Calculated properties

| crystal | space group | method | remark | result |
|---|---|---|---|---|
| Ca2Pt2Cd | Immm | RPBE | not checked against measurements | (ħω_p,a)² 29.2 eV²; b-axis Drude plasma energy squared 26.0 eV²; squared Drude plasma frequency (ħω_p)² along c 16.9 eV² |
| D1a WNi<sub>4</sub> | - | r2SCAN | not checked against measurements | (ħω_p,a)² 8.47 eV²; squared Drude plasma frequency (ħω_p)² along c 15.9 eV² |